{"compound": "Ir3RhCo6", "space_group": "P3m1", "method": "PBEsol+DMFT", "highest long-lived on-site d-electron moment in the paramagnetic (PM) phase [Bohr magnetons]": 0.904, "max. instantaneous d moment [Bohr magnetons]": 1.674, "quasi-particle mass in units of the bare band mass": 2.067}
{"compound": "Mn3Ag4In", "space_group": "I4/mmm", "system": "lattice fixed to that of Mn3Pd4In", "method": "PBEsol+DMFT", "highest long-lived on-site d-electron moment in the paramagnetic (PM) phase [Bohr magnetons]": 3.673, "max. instantaneous d moment [Bohr magnetons]": 3.777}
{"compound": "FeIr3", "space_group": "Pm-3m", "method": "PBEsol+DMFT", "highest long-lived on-site d-electron moment in the paramagnetic (PM) phase [Bohr magnetons]": 0.835, "max. instantaneous d moment [Bohr magnetons]": 2.047, "quasi-particle mass in units of the bare band mass": 1.414}
{"compound": "Ag2CoSnS4", "space_group": "I-4", "system": "(001) plane strained biaxially by +1%", "method": "PBEsol+DMFT", "highest long-lived on-site d-electron moment in the paramagnetic (PM) phase [Bohr magnetons]": 2.778, "max. instantaneous d moment [Bohr magnetons]": 2.833}
{"compound": "SrLa2Pd9", "space_group": "R-3m", "system": "external pressure of 4 GPa", "method": "PBEsol+DMFT", "highest long-lived on-site d-electron moment in the paramagnetic (PM) phase [Bohr magnetons]": 0.016, "max. instantaneous d moment [Bohr magnetons]": 0.700, "quasi-particle mass in units of the bare band mass": 1.017}
{"compound": "Hf4Mn2Fe3Co3", "space_group": "R-3m", "method": "PBEsol+DMFT", "highest long-lived on-site d-electron moment in the paramagnetic (PM) phase [Bohr magnetons]": 1.370, "max. instantaneous d moment [Bohr magnetons]": 2.388, "quasi-particle mass in units of the bare band mass": 1.966}
{"compound": "fct CoPt", "system": "uniaxially strained by +0.5% along [001]", "method": "PBEsol+DMFT", "highest long-lived on-site d-electron moment in the paramagnetic (PM) phase [Bohr magnetons]": 1.239, "max. instantaneous d moment [Bohr magnetons]": 1.787, "quasi-particle mass in units of the bare band mass": 2.786}
{"compound": "FePt2Ni", "space_group": "P4/mmm", "system": "+1.5% biaxial (001) strain at constant perpendicular cell length", "method": "PBEsol+DMFT", "highest long-lived on-site d-electron moment in the paramagnetic (PM) phase [Bohr magnetons]": 2.873, "max. instantaneous d moment [Bohr magnetons]": 3.023}
{"compound": "VPd4Au3", "space_group": "Fmmm", "method": "PBEsol+DMFT", "highest long-lived on-site d-electron moment in the paramagnetic (PM) phase [Bohr magnetons]": 2.218, "max. instantaneous d moment [Bohr magnetons]": 2.690}
{"compound": "Ni2Se", "space_group": "Cmcm", "system": "uniaxially strained by -2% along [001]", "method": "PBEsol+DMFT", "highest long-lived on-site d-electron moment in the paramagnetic (PM) phase [Bohr magnetons]": 0.166, "max. instantaneous d moment [Bohr magnetons]": 1.039, "quasi-particle mass in units of the bare band mass": 1.571}
{"compound": "ZrMo2SiC4", "space_group": "P3m1", "system": "(11-20) plane strained biaxially by -0.5%", "method": "PBEsol+DMFT", "highest long-lived on-site d-electron moment in the paramagnetic (PM) phase [Bohr magnetons]": 0.055, "max. instantaneous d moment [Bohr magnetons]": 1.717, "quasi-particle mass in units of the bare band mass": 1.050}
{"compound": "Ni2Mo3O8", "space_group": "P63mc", "system": "+1% uniaxial strain along [0001]", "method": "PBEsol+DMFT", "remark": "doubtful: a label or description may not fit the structure that was computed", "highest long-lived on-site d-electron moment in the paramagnetic (PM) phase [Bohr magnetons]": 1.873, "max. instantaneous d moment [Bohr magnetons]": 1.922}
{"compound": "ZnTi2Te4", "space_group": "C2/m", "method": "PBEsol+DMFT", "highest long-lived on-site d-electron moment in the paramagnetic (PM) phase [Bohr magnetons]": 0.503, "max. instantaneous d moment [Bohr magnetons]": 1.672, "quasi-particle mass in units of the bare band mass": 1.475}
{"compound": "Fe7InCN", "space_group": "F-43m", "method": "PBEsol+DMFT", "highest long-lived on-site d-electron moment in the paramagnetic (PM) phase [Bohr magnetons]": 2.712, "max. instantaneous d moment [Bohr magnetons]": 2.891}
{"compound": "ErNiGa5", "space_group": "P4/mmm", "method": "PBEsol+DMFT", "highest long-lived on-site d-electron moment in the paramagnetic (PM) phase [Bohr magnetons]": 0.034, "max. instantaneous d moment [Bohr magnetons]": 0.983, "quasi-particle mass in units of the bare band mass": 1.046}
{"compound": "Pb4Fe3O8Cl", "space_group": "P4/mmm", "system": "at 3 GPa", "method": "PBEsol+DMFT", "highest long-lived on-site d-electron moment in the paramagnetic (PM) phase [Bohr magnetons]": 4.670, "max. instantaneous d moment [Bohr magnetons]": 4.701}
{"compound": "Ti7In", "space_group": "Cmmm", "system": "external pressure of 3 GPa", "method": "PBEsol+DMFT", "highest long-lived on-site d-electron moment in the paramagnetic (PM) phase [Bohr magnetons]": 0.348, "max. instantaneous d moment [Bohr magnetons]": 1.696, "quasi-particle mass in units of the bare band mass": 1.270}
{"compound": "B2 TaRu", "space_group": "Pm-3m", "system": "external pressure of 1.5 GPa", "method": "PBEsol+DMFT", "highest long-lived on-site d-electron moment in the paramagnetic (PM) phase [Bohr magnetons]": 0.242, "max. instantaneous d moment [Bohr magnetons]": 1.515, "quasi-particle mass in units of the bare band mass": 1.176}
{"compound": "TiZrTaSe6", "space_group": "P3m1", "system": "-3% biaxial strain in the (0001) plane", "method": "PBEsol+DMFT", "highest long-lived on-site d-electron moment in the paramagnetic (PM) phase [Bohr magnetons]": 0.060, "max. instantaneous d moment [Bohr magnetons]": 1.480, "quasi-particle mass in units of the bare band mass": 1.030}
{"compound": "NbCo5PtAl", "space_group": "Amm2", "method": "PBEsol+DMFT", "highest long-lived on-site d-electron moment in the paramagnetic (PM) phase [Bohr magnetons]": 0.409, "max. instantaneous d moment [Bohr magnetons]": 1.727, "quasi-particle mass in units of the bare band mass": 1.627}
{"compound": "Heusler-type trimanganese silicide", "system": "(001) plane strained biaxially by +1%", "method": "PBEsol+DMFT", "highest long-lived on-site d-electron moment in the paramagnetic (PM) phase [Bohr magnetons]": 2.242, "max. instantaneous d moment [Bohr magnetons]": 2.715}
{"compound": "FeV2S6", "space_group": "C2/m", "system": "uniaxially strained by +1% along [010]", "method": "PBEsol+DMFT", "highest long-lived on-site d-electron moment in the paramagnetic (PM) phase [Bohr magnetons]": 0.245, "max. instantaneous d moment [Bohr magnetons]": 1.762, "quasi-particle mass in units of the bare band mass": 1.206}
{"compound": "CoRh4", "space_group": "I4/m", "system": "lattice fixed to that of IrRh4", "method": "PBEsol+DMFT", "highest long-lived on-site d-electron moment in the paramagnetic (PM) phase [Bohr magnetons]": 1.175, "max. instantaneous d moment [Bohr magnetons]": 1.817, "quasi-particle mass in units of the bare band mass": 1.878}
{"compound": "Co2AlSi2", "space_group": "P-3m1", "system": "+3.38% shear strain between [1-100] and [11-20]", "method": "PBEsol+DMFT", "highest long-lived on-site d-electron moment in the paramagnetic (PM) phase [Bohr magnetons]": 0.040, "max. instantaneous d moment [Bohr magnetons]": 1.284, "quasi-particle mass in units of the bare band mass": 1.183}